a lone Re ad-atom on Zn(0001) was studied in r2SCAN+rVV10 (remark: functionals disagree on its spin), where its d(ad–Zn), shortest, most stable site equals 2.33 angstrom, its height h at the preferred adsorption site, above the top atom of the clean surface equals 1.44 angstrom, its Bader charge q in the most favorable site equals -0.37 e and its absolute Hirshfeld spin moment of the adatom at its most stable site equals 1.81 μB.